{"formula": "K4ZnPu3O12", "sg": "Im-3m", "xc": "r²SCAN+U", "magnetic moment [μB per atom]": 0.00}
{"formula": "Cu2Cd(SeO3)2Cl2", "sg": "C2/c", "xc": "r²SCAN+U", "magnetic moment [μB per atom]": 0.00}
{"formula": "Mg30MnFeO32", "sg": "P4/mmm", "xc": "r²SCAN+U", "magnetic moment [μB per atom]": 0.02}
{"formula": "Gd3WB7", "sg": "Cmcm", "xc": "DFT (r2SCAN)", "magnetic moment [μB per atom]": 0.00}
{"formula": "MgNi2IrO6", "sg": "R3", "xc": "r²SCAN+U", "magnetic moment [μB per atom]": 0.10}
{"formula": "Rb3Ce3NpS8", "sg": "R-3m", "xc": "r²SCAN+rVV10", "magnetic moment [μB per atom]": 0.40}
{"formula": "CaLa12Y3", "sg": "P4/mmm", "xc": "DFT (r2SCAN)", "magnetic moment [μB per atom]": 0.00}
{"formula": "CaMnRhP2", "sg": "I-4m2", "xc": "DFT (r2SCAN)", "magnetic moment [μB per atom]": 0.00}
{"formula": "NiRu2Ir2", "sg": "C2/c", "xc": "DFT (r2SCAN)", "magnetic moment [μB per atom]": 0.16}
{"formula": "K3CaCr2Cl9", "sg": "P-3m1", "xc": "r²SCAN+U+rVV10", "magnetic moment [μB per atom]": 0.53}
{"formula": "Y4ZnC2S", "sg": "P-6m2", "xc": "DFT (r2SCAN)", "magnetic moment [μB per atom]": 0.00}
{"formula": "C2H7O8P2Yb", "sg": "P-1", "xc": "r²SCAN+rVV10", "magnetic moment [μB per atom]": 0.05}
{"formula": "CsCo2Cl6", "sg": "C2/m", "xc": "r²SCAN+U+rVV10", "magnetic moment [μB per atom]": 0.00}
{"formula": "CsCrPuS3", "sg": "Cmcm", "xc": "r²SCAN+rVV10", "magnetic moment [μB per atom]": 1.50}
{"formula": "Y7Al2Te2", "sg": "Imm2", "xc": "DFT (r2SCAN)", "magnetic moment [μB per atom]": 0.00}
{"formula": "K3EuSi2O7", "sg": "P63/mmc", "xc": "DFT (r2SCAN)", "magnetic moment [μB per atom]": 0.46}
{"formula": "Ti5Rh6Ga", "sg": "Immm", "xc": "DFT (r2SCAN)", "magnetic moment [μB per atom]": 0.00}
{"formula": "KPuO2", "sg": "P63/mmc", "xc": "DFT (r2SCAN)", "magnetic moment [μB per atom]": 1.25}
{"formula": "BaCuHg2F8", "sg": "P-1", "xc": "r²SCAN+U", "magnetic moment [μB per atom]": 0.00}
{"formula": "GdOs3O9", "sg": "P21/m", "xc": "DFT (r2SCAN)", "magnetic moment [μB per atom]": 0.00}
{"formula": "K2MnP4O12", "sg": "Cc", "xc": "r²SCAN+U", "magnetic moment [μB per atom]": 0.00}
{"formula": "MnIrAsO6", "sg": "P-31c", "xc": "r²SCAN+U", "magnetic moment [μB per atom]": 0.33}
{"formula": "LiGeVTe3", "sg": "P21/m", "xc": "r²SCAN+rVV10", "magnetic moment [μB per atom]": 0.00}
{"formula": "Y6NiRu5", "sg": "Immm", "xc": "DFT (r2SCAN)", "magnetic moment [μB per atom]": 0.00}
{"formula": "VCr2Mn3", "sg": "P4/mmm", "xc": "DFT (r2SCAN)", "magnetic moment [μB per atom]": 0.29}
{"formula": "RbCu2(SO4)2(OH)·H2O", "sg": "Cm", "xc": "DFT (r2SCAN)", "magnetic moment [μB per atom]": 0.00}
{"formula": "Zr2PdCu", "sg": "P4/mmm", "xc": "DFT (r2SCAN)", "magnetic moment [μB per atom]": 0.00}
{"formula": "Sr6NiPd", "sg": "P-31c", "xc": "DFT (r2SCAN)", "magnetic moment [μB per atom]": 0.02}
{"formula": "K3PuSi2O7", "sg": "Cmcm", "xc": "r²SCAN+U", "magnetic moment [μB per atom]": 0.38}
{"formula": "K4ReO5", "sg": "I4", "xc": "DFT (r2SCAN)", "magnetic moment [μB per atom]": 0.10}
{"formula": "Ag2AuF6", "sg": "C2/c", "xc": "DFT (r2SCAN)", "magnetic moment [μB per atom]": 0.00}
{"formula": "Y2NiPt3Al4", "sg": "P-4m2", "xc": "DFT (r2SCAN)", "magnetic moment [μB per atom]": 0.00}